{"formula": "GeAs₂Te", "sg": "R3m", "xc": "hybrid DFT (HSE06)", "theoretical band gap Eg [eV]": 0.00}
{"formula": "ScAlSe3", "sg": "R3m", "xc": "hybrid DFT (HSE06)", "theoretical band gap Eg [eV]": 2.16}
{"formula": "Sb3AsO6", "sg": "P21", "xc": "DFT-PBE", "theoretical band gap Eg [eV]": 3.48}
{"formula": "Li8Sb2Se", "sg": "I4/mmm", "xc": "hybrid DFT (HSE06)", "theoretical band gap Eg [eV]": 1.48}
{"formula": "K₄NiGe₄", "sg": "I4̄", "xc": "hybrid DFT (HSE06)", "theoretical band gap Eg [eV]": 0.38}
{"formula": "KBaY(BO₃)₂", "sg": "R3m", "xc": "DFT (r2SCAN)", "theoretical band gap Eg [eV]": 4.75}
{"formula": "ordered ThSe₀.₅S₁.₅", "sg": "P2₁/m", "xc": "hybrid DFT (HSE06)", "theoretical band gap Eg [eV]": 1.27}
{"formula": "HgZr₂O₄F₂", "sg": "Imm2", "xc": "r²SCANh", "theoretical band gap Eg [eV]": 4.86}
{"formula": "RaBa₃Ta₂O₉", "sg": "P321", "xc": "DFT-PBEsol", "theoretical band gap Eg [eV]": 3.57}
{"formula": "PbMgBr4", "sg": "C2/m", "xc": "hybrid DFT (HSE06)", "theoretical band gap Eg [eV]": 3.68}
{"formula": "RbH₂PO₄ (RDP)", "sg": "P1", "xc": "hybrid DFT (HSE06)", "theoretical band gap Eg [eV]": 6.83}
{"formula": "Fe(OH)2F", "sg": "Cc", "xc": "hybrid DFT (HSE06)", "theoretical band gap Eg [eV]": 3.94}
{"formula": "Ti₄TaTc₄", "sg": "I4mm", "xc": "DFT (LDA)", "theoretical band gap Eg [eV]": 0.00}
{"formula": "LiTiRhSn", "sg": "F-43m", "xc": "hybrid DFT (HSE06)", "theoretical band gap Eg [eV]": 1.62}
{"formula": "Tl₂CaF₄", "sg": "Pbam", "xc": "hybrid DFT (HSE06)", "theoretical band gap Eg [eV]": 3.30}
{"formula": "NaCdIr₂O₆", "sg": "C2/m", "xc": "hybrid DFT (HSE06)", "theoretical band gap Eg [eV]": 0.00}
{"formula": "ordered BeI₁.₅Br₀.₅", "sg": "P222₁", "xc": "hybrid DFT (HSE06)", "theoretical band gap Eg [eV]": 4.86}
{"formula": "ordered PbBr₁.₂₅Cl₀.₇₅", "sg": "Pm", "xc": "G0W0 with spin-orbit coupling", "theoretical band gap Eg [eV]": 4.27}
{"formula": "GaTa(BO₃)₂", "sg": "R3̄", "xc": "DD-r²SCANH with spin-orbit coupling", "theoretical band gap Eg [eV]": 5.03}
{"formula": "Mn₃Ti₃O₈", "sg": "P2/c", "xc": "r²SCAN+U", "theoretical band gap Eg [eV]": 0.78}
{"formula": "SbB₃O₆", "sg": "C2", "xc": "DFT-PBE", "theoretical band gap Eg [eV]": 3.99}
{"formula": "YSb₂O₄Cl", "sg": "P2₁/c", "xc": "DFT-PBE", "theoretical band gap Eg [eV]": 2.50}
{"formula": "EuYON", "sg": "P4/nmm", "xc": "DFT (r2SCAN)", "theoretical band gap Eg [eV]": 0.00}
{"formula": "CsCd₂Cl₅", "sg": "P3̄m1", "xc": "HSEsol", "theoretical band gap Eg [eV]": 4.18}
{"formula": "Li₄AgCl₅", "sg": "P2₁", "xc": "DFT (r2SCAN)", "theoretical band gap Eg [eV]": 4.27}
{"formula": "Ta₃Mo₂Ni₂C₃", "sg": "I4/mmm", "xc": "DFT (r2SCAN)", "theoretical band gap Eg [eV]": 0.00}
{"formula": "NaLuS₂ (sodium lutetium sulfide)", "sg": "R3̄m", "xc": "hybrid DFT (HSE06)", "theoretical band gap Eg [eV]": 3.24}
{"formula": "LiTlCl2", "sg": "I4/mcm", "xc": "r²SCAN+rVV10", "theoretical band gap Eg [eV]": 2.13}
{"formula": "Ba₂BiRhN₂", "sg": "P4/mmm", "xc": "hybrid DFT (HSE06)", "theoretical band gap Eg [eV]": 0.00}
{"formula": "Hg₂SnF₆", "sg": "C2/m", "xc": "hybrid DFT (HSE06)", "theoretical band gap Eg [eV]": 3.93}
{"formula": "Cs₂Si₂S₅", "sg": "I4̄2m", "xc": "hybrid DFT (HSE06)", "theoretical band gap Eg [eV]": 3.88}
{"formula": "KNbWO₆", "sg": "P3", "xc": "DD-r²SCANH with spin-orbit coupling", "theoretical band gap Eg [eV]": 6.59}